Computed values

When Sn2GeSiO8 (Cmm2) (+2% biaxial strain in the (001) plane, other dimensions held) is calculated with PBE, the mean nearest-neighbour (NN) spacing is 1.904 Å, the shortest O–neighbor distance in the first coordination shell is 1.814 Å and the longest O–neighbour distance in the first coordination sphere is 2.092 Å.
We ran r2SCAN on Ge2Si2V3W (Pm) (sheared by +3% between the [010] and [100] axes) and found that its mean nearest-neighbour (NN) spacing is 2.519 Å, its shortest Si–neighbor distance in the first coordination shell is 2.498 Å and its longest Si–neighbour distance in the first coordination sphere is 3.064 Å.
When Co3Fe (Pm-3m) (at the lattice parameters of Pt3Fe) is calculated with PBEsol, the mean nearest-neighbour (NN) spacing is 2.727 Å and the average Co-site bond length (12 nearest neighbors) is 2.727 Å.
We ran PBE on MnSSeZn (P3m1) (ε_biax = +1.6% in the (0001) plane, all other strains zero) and found that its mean nearest-neighbour (NN) spacing is 2.459 Å, its shortest Zn–neighbor distance in the first coordination shell is 2.378 Å and its longest Zn–neighbour distance in the first coordination sphere is 2.504 Å.
When 21R-SiC (R3m) (+6.75% shear strain between [0001] and [1-100]) is calculated with PBEsol, the mean nearest-neighbour (NN) spacing is 1.870 Å, the shortest Si–neighbor distance in the first coordination shell is 1.867 Å and the longest Si–neighbour distance in the first coordination sphere is 1.916 Å.
When BCGa (P-6m2) (at the lattice parameters of AlBC) is calculated with r2SCAN, the mean nearest-neighbour (NN) spacing is 1.956 Å and the average Ga-site bond length (18 nearest neighbors) is 2.725 Å.
We ran PBE on Ti (P6/mmm) (+3% biaxial strain in the (10-10) plane, other dimensions held) and found that its mean nearest-neighbour (NN) spacing is 2.734 Å, its shortest Ti–neighbor distance in the first coordination shell is 2.642 Å and its longest Ti–neighbour distance in the first coordination sphere is 3.072 Å.
When SrZrO3 (Pm-3m) (on the lattice of SrTiO3) is calculated with LDA, the mean nearest-neighbour (NN) spacing is 2.091 Å and the average Zr-site bond length (6 nearest neighbors) is 1.931 Å.
When macedonite (lead titanate) (at the lattice parameters of BaTiO3) is calculated with PBEsol, the mean nearest-neighbour (NN) spacing is 2.018 Å and the average Pb-site bond length (12 nearest neighbors) is 2.854 Å.
We ran PBEsol on Zr3NbN4 (Cmmm) (+2.25% shear strain between [001] and [010]) and found that its mean nearest-neighbour (NN) spacing is 2.248 Å, its shortest N–neighbor distance in the first coordination shell is 2.242 Å and its longest N–neighbour distance in the first coordination sphere is 2.265 Å.
When a 2D slab of VS2 (vanadium disulfide) (biaxial in-plane strain ε = +1%) is calculated with PBE, the mean nearest-neighbour (NN) spacing is 2.380 Å, the thickness between the outermost atoms is 2.976 Å, the shortest V–neighbor distance in the first coordination shell is 2.380 Å and the longest V–neighbour distance in the first coordination sphere is 2.380 Å.
When lithium niobite (LiNbO2) (ε_biax = +1% in the (11-20) plane, all other strains zero) is calculated with PBEsol, the mean nearest-neighbour (NN) spacing is 2.122 Å, the shortest Nb–neighbor distance in the first coordination shell is 2.129 Å and the longest Nb–neighbour distance in the first coordination sphere is 2.138 Å.
We ran PBEsol on Ge3N8Si3 (P-6) (ε_biax = -3% in the (0001) plane, all other strains zero) and found that its mean nearest-neighbour (NN) spacing is 1.735 Å.
When a sheet of PtAsF (+3% uniaxial strain in its plane, at right angles to a shortest lattice vector, other dimensions held) is calculated with PBEsol, the mean nearest-neighbour (NN) spacing is 2.338 Å, the thickness between the outermost atoms is 2.486 Å, the shortest Pt–neighbor distance in the first coordination shell is 2.309 Å and the longest Pt–neighbour distance in the first coordination sphere is 2.406 Å.
When GePdSiZr (Pm) (at the lattice parameters of ZrNiGeSi) is calculated with PBEsol, the mean nearest-neighbour (NN) spacing is 2.515 Å and the average Pd-site bond length (6 nearest neighbors) is 2.505 Å.
When VC (vanadium carbide) (Fm-3m) (at the lattice parameters of TaC) is calculated with PBEsol, the mean nearest-neighbour (NN) spacing is 2.220 Å and the average V-site bond length (6 nearest neighbors) is 2.220 Å.
We ran PBE on Ru5Si3 (P6_3/mcm) (at the lattice parameters of Fe5Si3) and found that its mean nearest-neighbour (NN) spacing is 2.324 Å and its average first-shell bond length around the Ru site is 2.612 Å.
We ran PBE on SiO2 (silica) (I4_1/amd) (-2.4% uniaxial deformation along [100], cell otherwise fixed) and found that its mean nearest-neighbour (NN) spacing is 1.761 Å, its shortest Si–neighbor distance in the first coordination shell is 1.759 Å and its longest Si–neighbour distance in the first coordination sphere is 1.797 Å.
When Mn2OSe (R-3m) (on the lattice of Fe2OSe) is calculated with PBEsol, the mean nearest-neighbour (NN) spacing is 2.234 Å and the average Mn-site bond length (3 nearest neighbors) is 2.145 Å.
When NiRuSi4 (R-3m) (at the lattice parameters of RuIrSi4) is calculated with PBEsol, the mean nearest-neighbour (NN) spacing is 2.429 Å and the average Ni-site bond length (8 nearest neighbors) is 2.418 Å.
We ran LDA on Co3Ni2Si10 (C2/m) (sheared by +1.5% between the [010] and [001] axes) and found that its mean nearest-neighbour (NN) spacing is 2.276 Å, its shortest Co–neighbor distance in the first coordination shell is 2.262 Å and its longest Co–neighbour distance in the first coordination sphere is 2.312 Å.
When SrCoNO2 (P4/mmm) (+2.4% uniaxial strain along [110], other dimensions held) is calculated with PBEsol, the mean nearest-neighbour (NN) spacing is 2.026 Å, the shortest Co–neighbor distance in the first coordination shell is 1.717 Å and the longest Co–neighbour distance in the first coordination sphere is 1.717 Å.
We ran PBEsol on a 2D slab of S4SnV (biaxial in-plane strain ε = -2%) and found that its mean nearest-neighbour (NN) spacing is 2.383 Å, its thickness between the outermost atoms is 2.933 Å, its shortest V–neighbor distance in the first coordination shell is 2.343 Å and its longest V–neighbour distance in the first coordination sphere is 2.368 Å.
When GaN2Sc (R-3m) (ε_biax = +1% in the (10-10) plane, all other strains zero) is calculated with PBE, the mean nearest-neighbour (NN) spacing is 2.194 Å, the shortest N–neighbor distance in the first coordination shell is 2.180 Å and the longest N–neighbour distance in the first coordination sphere is 2.241 Å.
When FeCo5 (P2/m) (+1.2% shear strain between [010] and [001]) is calculated with PBEsol, the mean nearest-neighbour (NN) spacing is 2.438 Å, the shortest Fe–neighbor distance in the first coordination shell is 2.458 Å and the longest Fe–neighbour distance in the first coordination sphere is 2.493 Å.
When HfMoPt8 (P-1) (+2.4% uniaxial strain along [001], other dimensions held) is calculated with PBEsol, the mean nearest-neighbour (NN) spacing is 2.750 Å, the shortest Mo–neighbor distance in the first coordination shell is 2.756 Å and the longest Mo–neighbour distance in the first coordination sphere is 2.824 Å.
We ran PBEsol on yavapaiite-type BaMoO8P2 (+2% uniaxial deformation along [001], cell otherwise fixed) and found that its mean nearest-neighbour (NN) spacing is 1.683 Å, its shortest Ba–neighbor distance in the first coordination shell is 2.819 Å and its longest Ba–neighbour distance in the first coordination sphere is 3.162 Å.
When Hf2O8SiZr (I-4m2) (at the lattice parameters of Hf2TiSiO8) is calculated with r2SCAN, the mean nearest-neighbour (NN) spacing is 1.811 Å and the average Zr-site bond length (4 nearest neighbors) is 1.896 Å.
We ran PBE on RbAlO2 (rubidium aluminate) (Pna2_1) (ε_biax = -3% in the (001) plane, all other strains zero) and found that its mean nearest-neighbour (NN) spacing is 2.005 Å, its shortest Rb–neighbor distance in the first coordination shell is 2.769 Å and its longest Rb–neighbour distance in the first coordination sphere is 3.063 Å.
When AlMg2Sr (P4/mmm) (at the lattice parameters of SrMg2Tl) is calculated with PBEsol, the mean nearest-neighbour (NN) spacing is 3.158 Å and the average Al-site bond length (8 nearest neighbors) is 3.137 Å.
When GaSi (I-4m2) (at the lattice parameters of SiSn) is calculated with LDA, the mean nearest-neighbour (NN) spacing is 2.735 Å and the average Ga-site bond length (6 nearest neighbors) is 2.813 Å.
When GaN3ScY (P3m1) (ε_biax = -3% in the (0001) plane, all other strains zero) is calculated with PBE, the mean nearest-neighbour (NN) spacing is 2.216 Å, the shortest Y–neighbor distance in the first coordination shell is 2.327 Å and the longest Y–neighbour distance in the first coordination sphere is 2.333 Å.